| compound | space group | case | theory | remark | result |
|---|---|---|---|---|---|
| sinoite (Si2N2O) | - | Si-site P (P_Si), net spin 1 μB at charge 0 and 0 μB at charge -1 | r²SCAN | one charge is never the lowest (negative U); it has rearranged away from the named sites; this method missed its lab check | acceptor ionization energy (0/−) 3.30 eV; charge-state transition level (0/−) under the CBM 2.33 eV |
| cubic Ir | Fm-3m | cleavage along a (111) plane doped with Au at Ir sites, 3.91 Au per nm² or 1 per 4 primitive cells of the plane, neutral cell, cut between atomic planes 2.22 Å apart, with Au in the crystal before cleaving | r²SCAN | - | QTAIM atomic charge q(Au) -0.07 e; shortest gold-iridium distance 2.718 Å; sheet-normal dilatation 0.08 Å |